{"formula": "monoclinic HfO2", "sg": "P21/c", "case": "interstitial Co, charge +2, spin 1/2, about Ci symmetry, nucleus: Co with 4 O at 1.87 to 1.89 Å and 2 Hf at 2.53 Å, part of the defect and with the most spin", "xc": "HSE06", "remark": "transition-metal guests' couplings missed their lab check; the orbital term is left out, and may be large", "isotropic ⁵⁹Co hyperfine coupling a [MHz]": 207, "axial ⁵⁹Co hyperfine coupling b (A∥ = a + 2b) [MHz]": 165}